Relaxed structures from a DFT study of CH3 adsorbed on Si-terminated tetragonal MoSi2(112) precovered with 5.6 I per nm²

They can include metastable forms and reference structures, such as a clean host or a free molecule. Learned potentials proposed many of the starting structures, and made any amorphous part.

A slab (CH3I7Mo24Si60), relaxed in rev-vdW-DF2 with the first 48 atoms held:
95
Lattice="12.8556 0 0 -3.222 9.6417 0 0 0 25" pbc="T T F"
Si 3.178 3.18 6
Si 9.606 3.18 6
Si -0.039 6.394 6
Si 6.389 6.394 6
Si 3.172 9.608 6
Si 9.6 9.608 6
Si 5.609 2.397 6.673
Si 12.036 2.397 6.673
Si 2.392 5.611 6.673
Si 8.82 5.611 6.673
Si -0.825 8.825 6.673
Si 5.603 8.825 6.673
Mo 1.581 1.583 7.321
Mo 8.009 1.583 7.321
Mo 4.793 4.797 7.321
Mo 11.22 4.797 7.321
Mo 1.576 8.011 7.321
Mo 8.004 8.011 7.321
Si 3.982 0.769 7.968
Si 10.41 0.769 7.968
Si 0.765 3.983 7.968
Si 7.193 3.983 7.968
Si 3.977 7.197 7.968
Si 10.404 7.197 7.968
Si 3.196 3.199 8.641
Si 9.624 3.199 8.641
Si -0.02 6.413 8.641
Si 6.407 6.413 8.641
Si 3.191 9.627 8.641
Si 9.619 9.627 8.641
Mo 5.597 2.385 9.289
Mo 12.024 2.385 9.289
Mo 2.38 5.599 9.289
Mo 8.808 5.599 9.289
Mo -0.836 8.813 9.289
Mo 5.591 8.813 9.289
Si 1.57 1.571 9.937
Si 7.997 1.571 9.937
Si 4.781 4.785 9.937
Si 11.209 4.785 9.937
Si 1.564 7.999 9.937
Si 7.992 7.999 9.937
Si 4 0.787 10.609
Si 10.428 0.787 10.609
Si 0.784 4.001 10.609
Si 7.212 4.001 10.609
Si 3.995 7.215 10.609
Si 10.423 7.215 10.609
Mo 9.609 3.199 11.247
Mo 3.2 9.63 11.248
Mo 3.183 3.204 11.271
Mo -0.026 6.386 11.28
Mo 6.408 6.383 11.257
Mo 9.615 9.617 11.27
Si 11.992 2.412 11.844
Si 5.618 2.394 11.893
Si 2.404 5.612 11.859
Si 8.755 5.656 11.863
Si -0.827 8.826 11.869
Si 5.626 8.819 11.859
Si 8.03 1.607 12.61
Si -1.476 4.746 12.619
Si 1.615 1.572 12.73
Si 4.818 4.775 12.689
Si 1.611 8.007 12.728
Si 8.01 7.992 12.795
Mo 4.021 0.779 13.097
Mo 4.015 7.225 13.088
Mo 10.418 0.792 13.157
Mo -2.374 7.253 13.22
Mo 7.214 3.933 13.29
Mo 0.847 4.018 13.269
Si 0.061 6.39 13.849
Si 6.324 6.529 13.835
Si 9.669 9.514 13.836
Si 3.222 9.552 13.812
Si 3.286 3.12 13.86
Si 9.495 4.908 14.001
Si -0.585 2.083 14.25
Si 2.785 5.5 14.443
Si 9.326 2.631 14.516
Si -0.445 8.726 14.452
Si 5.662 8.842 14.494
Si 5.755 2.138 14.56
I 6.543 5.029 15.893
I 9.95 6.513 15.978
I 0.284 3.384 16.181
C 5.57 1.923 16.438
H 5.297 0.873 16.619
H 4.763 2.559 16.833
H 6.504 2.144 16.972
I 2.693 5.862 16.954
I 5.735 8.571 16.996
I -0.517 9.031 16.965
I 9.328 2.701 17.071

A slab (CH3I7Mo24Si60), relaxed in rev-vdW-DF2 with the first 48 atoms held:
95
Lattice="12.8556 0 0 -3.222 9.6417 0 0 0 25" pbc="T T F"
Si 3.178 3.18 6
Si 9.606 3.18 6
Si -0.039 6.394 6
Si 6.389 6.394 6
Si 3.172 9.608 6
Si 9.6 9.608 6
Si 5.609 2.397 6.673
Si 12.036 2.397 6.673
Si 2.392 5.611 6.673
Si 8.82 5.611 6.673
Si -0.825 8.825 6.673
Si 5.603 8.825 6.673
Mo 1.581 1.583 7.321
Mo 8.009 1.583 7.321
Mo 4.793 4.797 7.321
Mo 11.22 4.797 7.321
Mo 1.576 8.011 7.321
Mo 8.004 8.011 7.321
Si 3.982 0.769 7.968
Si 10.41 0.769 7.968
Si 0.765 3.983 7.968
Si 7.193 3.983 7.968
Si 3.977 7.197 7.968
Si 10.404 7.197 7.968
Si 3.196 3.199 8.641
Si 9.624 3.199 8.641
Si -0.02 6.413 8.641
Si 6.407 6.413 8.641
Si 3.191 9.627 8.641
Si 9.619 9.627 8.641
Mo 5.597 2.385 9.289
Mo 12.024 2.385 9.289
Mo 2.38 5.599 9.289
Mo 8.808 5.599 9.289
Mo -0.836 8.813 9.289
Mo 5.591 8.813 9.289
Si 1.57 1.571 9.937
Si 7.997 1.571 9.937
Si 4.781 4.785 9.937
Si 11.209 4.785 9.937
Si 1.564 7.999 9.937
Si 7.992 7.999 9.937
Si 4 0.787 10.609
Si 10.428 0.787 10.609
Si 0.784 4.001 10.609
Si 7.212 4.001 10.609
Si 3.995 7.215 10.609
Si 10.423 7.215 10.609
Mo 3.207 3.196 11.243
Mo 9.609 3.201 11.249
Mo -0.038 6.405 11.259
Mo 6.409 6.392 11.268
Mo 3.204 9.631 11.252
Mo 9.616 9.605 11.252
Si 5.611 2.397 11.895
Si 12.008 2.397 11.895
Si 2.414 5.607 11.854
Si 8.753 5.658 11.873
Si -0.832 8.822 11.865
Si 5.627 8.832 11.877
Si 8.042 1.621 12.614
Si -1.483 4.741 12.595
Si 1.599 1.569 12.731
Si 4.796 4.771 12.716
Si 1.587 7.997 12.738
Si 8.022 8.014 12.783
Mo 4.015 0.776 13.095
Mo 0.847 4 13.126
Mo 3.989 7.223 13.1
Mo 10.443 0.801 13.179
Mo -2.373 7.263 13.236
Mo 7.213 3.933 13.278
Si 3.226 3.12 13.829
Si 0.051 6.322 13.845
Si 6.291 6.582 13.827
Si 3.204 9.575 13.812
Si 9.645 9.572 13.814
Si 9.508 4.905 14.002
Si -0.432 8.699 14.449
Si -0.41 2.213 14.484
Si 9.333 2.632 14.539
Si 2.608 5.517 14.456
Si 5.589 8.905 14.514
Si 5.692 2.191 14.553
I 6.571 5.092 15.855
I 9.953 6.531 15.976
C 5.447 2.032 16.424
H 5.125 0.999 16.62
H 4.649 2.709 16.769
I 0.099 2.002 16.929
H 6.367 2.233 16.988
I 2.576 5.453 16.965
I 5.538 8.556 17.005
I -0.179 8.689 16.957
I 9.165 2.714 17.07

A slab (CH3I7Mo24Si60), relaxed in rev-vdW-DF2 with the first 48 atoms held:
95
Lattice="12.8556 0 0 -3.222 9.6417 0 0 0 25" pbc="T T F"
Si 3.178 3.18 6
Si 9.606 3.18 6
Si -0.039 6.394 6
Si 6.389 6.394 6
Si 3.172 9.608 6
Si 9.6 9.608 6
Si 5.609 2.397 6.673
Si 12.036 2.397 6.673
Si 2.392 5.611 6.673
Si 8.82 5.611 6.673
Si -0.825 8.825 6.673
Si 5.603 8.825 6.673
Mo 1.581 1.583 7.321
Mo 8.009 1.583 7.321
Mo 4.793 4.797 7.321
Mo 11.22 4.797 7.321
Mo 1.576 8.011 7.321
Mo 8.004 8.011 7.321
Si 3.982 0.769 7.968
Si 10.41 0.769 7.968
Si 0.765 3.983 7.968
Si 7.193 3.983 7.968
Si 3.977 7.197 7.968
Si 10.404 7.197 7.968
Si 3.196 3.199 8.641
Si 9.624 3.199 8.641
Si -0.02 6.413 8.641
Si 6.407 6.413 8.641
Si 3.191 9.627 8.641
Si 9.619 9.627 8.641
Mo 5.597 2.385 9.289
Mo 12.024 2.385 9.289
Mo 2.38 5.599 9.289
Mo 8.808 5.599 9.289
Mo -0.836 8.813 9.289
Mo 5.591 8.813 9.289
Si 1.57 1.571 9.937
Si 7.997 1.571 9.937
Si 4.781 4.785 9.937
Si 11.209 4.785 9.937
Si 1.564 7.999 9.937
Si 7.992 7.999 9.937
Si 4 0.787 10.609
Si 10.428 0.787 10.609
Si 0.784 4.001 10.609
Si 7.212 4.001 10.609
Si 3.995 7.215 10.609
Si 10.423 7.215 10.609
Mo -0.037 6.415 11.235
Mo 6.416 6.41 11.248
Mo 3.196 3.175 11.26
Mo 9.636 3.205 11.259
Mo 3.174 9.619 11.259
Mo 9.62 9.607 11.274
Si -0.801 2.409 11.875
Si 5.597 2.389 11.868
Si 2.364 5.61 11.886
Si 8.823 5.612 11.873
Si 5.623 8.821 11.855
Si -0.895 8.872 11.875
Si -1.588 4.847 12.633
Si 1.735 7.958 12.578
Si 8.016 1.571 12.737
Si 4.807 4.786 12.738
Si 8.003 7.992 12.721
Si 1.609 1.596 12.777
Mo 10.418 0.795 13.102
Mo 7.222 3.988 13.102
Mo 4.051 7.21 13.129
Mo 4.054 0.816 13.238
Mo 0.798 4.015 13.165
Mo 10.413 7.151 13.277
Si 12.726 0.18 13.823
Si 9.632 3.141 13.827
Si 3.227 3.156 13.828
Si 6.425 6.353 13.837
Si 3.257 9.55 13.847
Si -0.125 8.049 13.972
Si 5.94 2.306 14.454
Si 12.006 2.501 14.509
Si 8.861 5.423 14.485
Si 2.684 5.47 14.469
Si 5.779 8.771 14.462
Si -0.319 5.793 14.608
I 9.791 8.342 15.852
I 3.579 0.021 15.974
C -0.578 5.754 16.474
H -1.578 5.377 16.725
H 0.17 5.103 16.942
H -0.47 6.767 16.888
I 12.04 2.219 17.013
I 6.04 2.356 16.963
I 8.561 5.224 17.001
I 3.065 5.465 16.952
I 5.739 8.81 16.962

A slab (CH3I7Mo24Si60), relaxed in rev-vdW-DF2 with the first 48 atoms held:
95
Lattice="12.8556 0 0 -3.222 9.6417 0 0 0 25" pbc="T T F"
Si 3.178 3.18 6
Si 9.606 3.18 6
Si -0.039 6.394 6
Si 6.389 6.394 6
Si 3.172 9.608 6
Si 9.6 9.608 6
Si 5.609 2.397 6.673
Si 12.036 2.397 6.673
Si 2.392 5.611 6.673
Si 8.82 5.611 6.673
Si -0.825 8.825 6.673
Si 5.603 8.825 6.673
Mo 1.581 1.583 7.321
Mo 8.009 1.583 7.321
Mo 4.793 4.797 7.321
Mo 11.22 4.797 7.321
Mo 1.576 8.011 7.321
Mo 8.004 8.011 7.321
Si 3.982 0.769 7.968
Si 10.41 0.769 7.968
Si 0.765 3.983 7.968
Si 7.193 3.983 7.968
Si 3.977 7.197 7.968
Si 10.404 7.197 7.968
Si 3.196 3.199 8.641
Si 9.624 3.199 8.641
Si -0.02 6.413 8.641
Si 6.407 6.413 8.641
Si 3.191 9.627 8.641
Si 9.619 9.627 8.641
Mo 5.597 2.385 9.289
Mo 12.024 2.385 9.289
Mo 2.38 5.599 9.289
Mo 8.808 5.599 9.289
Mo -0.836 8.813 9.289
Mo 5.591 8.813 9.289
Si 1.57 1.571 9.937
Si 7.997 1.571 9.937
Si 4.781 4.785 9.937
Si 11.209 4.785 9.937
Si 1.564 7.999 9.937
Si 7.992 7.999 9.937
Si 4 0.787 10.609
Si 10.428 0.787 10.609
Si 0.784 4.001 10.609
Si 7.212 4.001 10.609
Si 3.995 7.215 10.609
Si 10.423 7.215 10.609
Mo -0.036 6.415 11.25
Mo 6.416 6.412 11.243
Mo 3.195 3.178 11.254
Mo 9.637 3.205 11.26
Mo 3.175 9.62 11.257
Mo 9.621 9.608 11.283
Si -0.8 2.405 11.876
Si 5.6 2.39 11.865
Si 2.364 5.607 11.895
Si 8.82 5.607 11.87
Si 5.623 8.825 11.856
Si -0.891 8.886 11.87
Si -1.6 4.827 12.609
Si 1.744 7.956 12.575
Si 4.81 4.784 12.729
Si 7.995 7.985 12.696
Si 1.569 1.57 12.811
Si 8.019 1.573 12.758
Mo 10.426 0.795 13.101
Mo 7.219 3.993 13.1
Mo 4.057 7.213 13.127
Mo 4.054 0.826 13.23
Mo 0.796 4.009 13.174
Mo 10.426 7.151 13.25
Si 3.222 3.141 13.811
Si 9.652 3.147 13.838
Si 6.423 6.346 13.834
Si 3.252 9.546 13.847
Si 12.706 0.057 13.867
Si -0.112 8.076 13.961
Si 5.948 2.3 14.455
Si -0.768 2.402 14.502
Si 2.785 5.425 14.483
Si 8.861 5.439 14.474
Si -0.331 5.823 14.542
Si 5.773 8.785 14.46
H 10.283 7.522 15.308
C 9.788 8.542 15.341
H 8.803 8.355 15.797
I 3.462 0.058 15.96
H -2.421 9.089 16.04
I 6.14 2.295 16.95
I 3.203 5.322 16.942
I 8.412 5.545 16.942
I -0.635 2.063 16.989
I -0.643 5.941 17.029
I 5.767 8.825 16.957

A slab (I7Mo24Si60), relaxed in rev-vdW-DF2 with the first 48 atoms held:
91
Lattice="12.8556 0 0 -3.222 9.6417 0 0 0 25" pbc="T T F"
Si 3.178 3.18 6
Si 9.606 3.18 6
Si -0.039 6.394 6
Si 6.389 6.394 6
Si 3.172 9.608 6
Si 9.6 9.608 6
Si 5.609 2.397 6.673
Si 12.036 2.397 6.673
Si 2.392 5.611 6.673
Si 8.82 5.611 6.673
Si -0.825 8.825 6.673
Si 5.603 8.825 6.673
Mo 1.581 1.583 7.321
Mo 8.009 1.583 7.321
Mo 4.793 4.797 7.321
Mo 11.22 4.797 7.321
Mo 1.576 8.011 7.321
Mo 8.004 8.011 7.321
Si 3.982 0.769 7.968
Si 10.41 0.769 7.968
Si 0.765 3.983 7.968
Si 7.193 3.983 7.968
Si 3.977 7.197 7.968
Si 10.404 7.197 7.968
Si 3.196 3.199 8.641
Si 9.624 3.199 8.641
Si -0.02 6.413 8.641
Si 6.407 6.413 8.641
Si 3.191 9.627 8.641
Si 9.619 9.627 8.641
Mo 5.597 2.385 9.289
Mo 12.024 2.385 9.289
Mo 2.38 5.599 9.289
Mo 8.808 5.599 9.289
Mo -0.836 8.813 9.289
Mo 5.591 8.813 9.289
Si 1.57 1.571 9.937
Si 7.997 1.571 9.937
Si 4.781 4.785 9.937
Si 11.209 4.785 9.937
Si 1.564 7.999 9.937
Si 7.992 7.999 9.937
Si 4 0.787 10.609
Si 10.428 0.787 10.609
Si 0.784 4.001 10.609
Si 7.212 4.001 10.609
Si 3.995 7.215 10.609
Si 10.423 7.215 10.609
Mo 9.63 3.196 11.242
Mo 3.207 3.177 11.262
Mo -0.037 6.425 11.291
Mo 6.412 6.411 11.251
Mo 3.17 9.623 11.27
Mo 9.622 9.6 11.258
Si -0.872 8.877 11.839
Si -0.793 2.386 11.854
Si 5.609 2.401 11.859
Si 2.401 5.613 11.87
Si 8.812 5.624 11.863
Si 5.62 8.82 11.859
Si 8.02 1.572 12.712
Si 11.201 4.779 12.654
Si 1.668 7.976 12.667
Si 7.997 7.992 12.719
Si 1.601 1.563 12.81
Si 4.826 4.789 12.75
Mo 10.432 0.793 13.106
Mo 0.808 3.989 13.121
Mo 7.244 3.998 13.106
Mo 4.031 7.217 13.136
Mo 4.057 0.839 13.259
Mo 10.428 7.18 13.266
Si 12.744 0.119 13.843
Si 9.643 3.095 13.824
Si 3.212 3.181 13.832
Si -0.062 6.115 13.946
Si 6.435 6.355 13.856
Si 3.267 9.565 13.859
Si -0.285 8.372 14.14
Si 5.958 2.325 14.447
Si -0.771 2.473 14.471
Si 9.016 5.35 14.465
Si 2.682 5.489 14.481
Si 5.779 8.769 14.464
I 9.729 8.262 15.912
I 3.554 0.181 16.117
I 5.959 2.645 16.94
I -0.558 2.397 16.962
I 9.151 4.962 16.967
I 2.527 5.595 16.977
I 5.708 8.833 16.97
